First-principles data

isolated system of one neutral calcium atom and one neutral arsenic atom, head-on impact, CM-frame energies, lowest electronic state obtained by scalar-relativistic PBE0 (remark: not checked against measurements) => distance of closest approach (at 1000 eV) 0.530 Å, distance of closest approach (at 3000 eV) 0.362 Å
wurtzite zinc oxide (space group #186), vacancy on the zinc sublattice (V$_\text{Zn}$), charge 0, spin 1, about Cs symmetry, nucleus: O with 4 Zn at 1.96 to 1.98 Å, 3.02 Å from the atom with the most spin, mean of 2 alike by r2SCAN on HSE06 geometries (remark: in a test radical the isotropic part was over 25% off the all-electron value) => isotropic ¹⁷O hyperfine coupling a -1.89 MHz, axial ¹⁷O hyperfine coupling b (A∥ = a + 2b) -3.22 MHz
elementary step N$_{2}$O* → NO* + N* over Ru(0001) in the presence of 1.3 adsorbed PhEt molecules per nm², 1.59 nm² cell, PhEt: ethylbenzene by r2SCAN+rVV10//rev-vdW-DF2 (remark: not checked against measurements) => reaction energy (each species adsorbed separately) -2.23 eV
a-SiO$_{2}$ with a surface OH coverage of 4.1 per nm², reaction O-H* + HfCl4 → O-HfCl3* + HCl at a full inhibitor layer of HCOOH (bound by HCOOH + OH* → CHO2* + H2O; 4.1 per nm²), less one molecule per cell,, in-plane cell area 1.45 nm² by rev-vdW-DF2//r2SCAN+rVV10 (remark: not checked against measurements; one patch of a glass that a learned potential made; the slab has a lower form) => transition-state energy (relative to the separated reactants) -0.27 eV, activation barrier (from the adsorbed state) 0.62 eV, shift of the transition-state energy by the inhibitor (inhibited less uninhibited surface, each at its best site) 0.19 eV, reaction energy (from the separated reactants to the adsorbed products) -0.57 eV, reaction energy (from the separated reactants to the separated products) -0.21 eV
InGaZnO$_{4}$ (amorphous), O atom (bonded to 1 In, 2 Ga and 1 Zn; 3.01 Å from the defect) at interstitial H (charge +1; as a hydroxyl; nearest metals Ga at 2.4 Å, Ga at 2.7 Å, Zn at 2.7 Å, Ga at 2.8 Å and Ga at 3.2 Å) by HSE06 on r2SCAN geometries (remark: such values missed their lab check; a learned potential made the glass; includes a lasting rearrangement of the glass) => quadrupole coupling C_Q of ¹⁷O -2.87 MHz
wurtzite CdS (space group P63mc), W on Cd's site by r2SCAN+rVV10 => Bader charge of the W atom (defect charge +3) 1.79 e, Bader charge of the W atom (defect charge +2) 1.64 e
zirconium disilicide (space group #63), jump of one matrix silicon atom into an adjacent vacant silicon site, 2.39 Å hop between symmetry-equivalent Si sites (Wyckoff 4c, shortest bond Si–Si 2.39 Å), jump vector (0, -0.1, -0.5) in fractional coordinates by PBEsol (remark: not checked against measurements) => energy barrier 0.34 eV
AlN in the B4 (wurtzite) structure, (0001) film, biaxial strain ε = +3%, lowest-lying unconstrained +P to −P path found, 48 f.u. by r2SCAN+rVV10 => volume per cation site (at the transition state) 21.77 Å³, c/a ratio (at the transition state) 1.539, theoretical band gap (at the transition state) 3.98 eV